First-principles data

We ran r2SCAN+rVV10 shifted to the HSE06 gap on C8H7ClFNO (Cc) and found that its onset of direct absorption at 1 per μm is 4.64 eV, its calculated onset above band gap is 0.01 eV, its onset of direct absorption at 10 per μm is 4.69 eV, its direct absorption at 589 nm is 0.00 per μm and its efficiency of an ideal solar cell 0.5 μm thick by direct absorption is 0.0 %. When C13H11CdCl2NO5 (P21) is calculated with r2SCAN+rVV10 shifted to the HSE06 gap, the onset of direct absorption at 1 per μm is 4.09 eV, the calculated onset above band gap is 0.02 eV, the onset of direct absorption at 10 per μm is 4.17 eV, the direct absorption at 589 nm is 0.00 per μm and the efficiency of an ideal solar cell 0.5 μm thick by direct absorption is 0.0 %. When C14H32Gd2O28 (P-1) is calculated with r2SCAN+rVV10 shifted to the HSE06 gap, the onset of direct absorption at 1 per μm is 6.14 eV, the calculated onset above band gap is 0.44 eV, the onset of direct absorption at 10 per μm is 6.72 eV, the direct absorption at 589 nm is 0.00 per μm and the efficiency of an ideal solar cell 0.5 μm thick by direct absorption is 0.0 %. When Cs2LiIn3F12 (R-3m) is calculated with r2SCAN shifted to the HSE06 gap, the onset of direct absorption at 1 per μm is 6.93 eV, the calculated onset above band gap is 0.38 eV, the onset of direct absorption at 10 per μm is 7.64 eV, the direct absorption at 589 nm is 0.00 per μm and the efficiency of an ideal solar cell 0.5 μm thick by direct absorption is 0.0 %. We ran r2SCAN shifted to the HSE06 gap on K2SbF5 (P21/c) and found that its onset of direct absorption at 1 per μm is 6.03 eV, its calculated onset above band gap is 0.07 eV, its onset of direct absorption at 10 per μm is 6.08 eV, its direct absorption at 589 nm is 0.00 per μm and its efficiency of an ideal solar cell 0.5 μm thick by direct absorption is 0.0 %. When K2Tl2P2S6 (C2/m) is calculated with r2SCAN+rVV10 shifted to the HSE06 gap, the onset of direct absorption at 1 per μm is 3.43 eV, the calculated onset above band gap is 0.23 eV, the onset of direct absorption at 10 per μm is 3.86 eV, the direct absorption at 589 nm is 0.00 per μm and the efficiency of an ideal solar cell 0.5 μm thick by direct absorption is 1.6 %. We ran r2SCAN shifted to the HSE06 gap on NaGdMgWO6 (P2_1) and found that its onset of direct absorption at 1 per μm is 5.12 eV, its calculated onset above band gap is 0.13 eV, its onset of direct absorption at 10 per μm is 5.24 eV, its direct absorption at 589 nm is 0.00 per μm and its efficiency of an ideal solar cell 0.5 μm thick by direct absorption is 0.0 %. When C30H22Co2N4O10 (P-1) is calculated with r2SCAN+rVV10 shifted to the HSE06 gap, the onset of direct absorption at 1 per μm is 3.47 eV, the calculated onset above band gap is 0.02 eV, the onset of direct absorption at 10 per μm is 3.49 eV, the direct absorption at 589 nm is 0.00 per μm and the efficiency of an ideal solar cell 0.5 μm thick by direct absorption is 0.9 %. We ran r2SCAN shifted to the HSE06 gap on cascandite (CaScSi3O8(OH)) and found that its onset of direct absorption at 1 per μm is 7.23 eV, its calculated onset above band gap is 0.04 eV, its onset of direct absorption at 10 per μm is 7.33 eV, its direct absorption at 589 nm is 0.00 per μm and its efficiency of an ideal solar cell 0.5 μm thick by direct absorption is 0.0 %. When C7H10N2O5 (P2_1) is calculated with r2SCAN+rVV10 shifted to the HSE06 gap, the onset of direct absorption at 1 per μm is 5.91 eV, the calculated onset above band gap is 0.12 eV, the onset of direct absorption at 10 per μm is 5.91 eV, the direct absorption at 589 nm is 0.00 per μm and the efficiency of an ideal solar cell 0.5 μm thick by direct absorption is 0.0 %. When C13H9BrO (P-1) is calculated with r2SCAN+rVV10 shifted to the HSE06 gap, the onset of direct absorption at 1 per μm is 4.01 eV, the calculated onset above band gap is 0.03 eV, the onset of direct absorption at 10 per μm is 4.09 eV, the direct absorption at 589 nm is 0.00 per μm and the efficiency of an ideal solar cell 0.5 μm thick by direct absorption is 0.0 %. We ran r2SCAN+U+rVV10 shifted to the HSE06 gap on Al2CrCl8 (Pca2_1) and found that its onset of direct absorption at 1 per μm is 3.55 eV, its calculated onset above band gap is 0.06 eV, its onset of direct absorption at 10 per μm is 6.81 eV, its direct absorption at 589 nm is 0.00 per μm and its efficiency of an ideal solar cell 0.5 μm thick by direct absorption is 0.4 %. We ran r2SCAN shifted to the HSE06 gap on Na3YIn2O6 (C2/m) and found that its onset of direct absorption at 1 per μm is 4.32 eV, its calculated onset above band gap is 0.27 eV, its onset of direct absorption at 10 per μm is 4.84 eV, its direct absorption at 589 nm is 0.00 per μm and its efficiency of an ideal solar cell 0.5 μm thick by direct absorption is 0.0 %. We ran r2SCAN+rVV10 shifted to the HSE06 gap on CaSn2F6 (P-1) and found that its onset of direct absorption at 1 per μm is 4.49 eV, its calculated onset above band gap is 0.20 eV, its onset of direct absorption at 10 per μm is 4.92 eV, its direct absorption at 589 nm is 0.00 per μm and its efficiency of an ideal solar cell 0.5 μm thick by direct absorption is 0.0 %. We ran r2SCAN shifted to the HSE06 gap on Nd2W2O9 (P2_1/c) (remark: 4f levels left out) and found that its onset of direct absorption at 1 per μm is 4.80 eV, its calculated onset above band gap is 0.00 eV, its onset of direct absorption at 10 per μm is 4.83 eV, its direct absorption at 589 nm is 0.00 per μm and its efficiency of an ideal solar cell 0.5 μm thick by direct absorption is 0.0 %. When Ba2HgF6 (Immm) is calculated with r2SCAN shifted to the HSE06 gap, the onset of direct absorption at 1 per μm is 5.72 eV, the calculated onset above band gap is 0.64 eV, the onset of direct absorption at 10 per μm is 6.01 eV, the direct absorption at 589 nm is 0.00 per μm and the efficiency of an ideal solar cell 0.5 μm thick by direct absorption is 0.0 %. When C2H3ClOS (Pnma) is calculated with r2SCAN+rVV10 shifted to the HSE06 gap, the onset of direct absorption at 1 per μm is 5.10 eV, the calculated onset above band gap is 0.01 eV, the onset of direct absorption at 10 per μm is 5.12 eV, the direct absorption at 589 nm is 0.00 per μm and the efficiency of an ideal solar cell 0.5 μm thick by direct absorption is 0.0 %. When Li4In3RhO8 (R-3m) is calculated with r2SCAN shifted to the HSE06 gap, the onset of direct absorption at 1 per μm is 4.12 eV, the calculated onset above band gap is 0.43 eV, the onset of direct absorption at 10 per μm is 5.59 eV, the direct absorption at 589 nm is 0.00 per μm and the efficiency of an ideal solar cell 0.5 μm thick by direct absorption is 0.1 %. When BaCrSi4O10 (P4/ncc) is calculated with r2SCAN+U shifted to the HSE06 gap, the onset of direct absorption at 1 per μm is 4.92 eV, the calculated onset above band gap is 0.66 eV, the onset of direct absorption at 10 per μm is 5.76 eV, the direct absorption at 589 nm is 0.00 per μm and the efficiency of an ideal solar cell 0.5 μm thick by direct absorption is 0.0 %. When CsTl2NbF8 (P2/m) is calculated with r2SCAN shifted to the HSE06 gap, the onset of direct absorption at 1 per μm is 3.83 eV, the calculated onset above band gap is 0.07 eV, the onset of direct absorption at 10 per μm is 5.36 eV, the direct absorption at 589 nm is 0.00 per μm and the efficiency of an ideal solar cell 0.5 μm thick by direct absorption is 0.2 %. We ran r2SCAN shifted to the HSE06 gap on K3LuSi2O7 (P6_3/mmc) and found that its onset of direct absorption at 1 per μm is 6.05 eV, its calculated onset above band gap is 0.84 eV, its onset of direct absorption at 10 per μm is 7.93 eV, its direct absorption at 589 nm is 0.00 per μm and its efficiency of an ideal solar cell 0.5 μm thick by direct absorption is 0.0 %. When Mn2FeF6 (P4_2/mnm) is calculated with r2SCAN+U shifted to the HSE06 gap, the onset of direct absorption at 1 per μm is 5.09 eV, the calculated onset above band gap is 1.59 eV, the onset of direct absorption at 10 per μm is 6.64 eV, the direct absorption at 589 nm is 0.00 per μm and the efficiency of an ideal solar cell 0.5 μm thick by direct absorption is 0.0 %. We ran r2SCAN+rVV10 shifted to the HSE06 gap on C4H16B2N2 (P-1) and found that its onset of direct absorption at 1 per μm is 7.31 eV, its calculated onset above band gap is 0.44 eV, its onset of direct absorption at 10 per μm is 7.84 eV, its direct absorption at 589 nm is 0.00 per μm and its efficiency of an ideal solar cell 0.5 μm thick by direct absorption is 0.0 %. When tarapacaite (potassium chromate) is calculated with r2SCAN shifted to the HSE06 gap, the onset of direct absorption at 1 per μm is 4.57 eV, the calculated onset above band gap is 0.05 eV, the onset of direct absorption at 10 per μm is 4.63 eV, the direct absorption at 589 nm is 0.00 per μm and the efficiency of an ideal solar cell 0.5 μm thick by direct absorption is 0.0 %.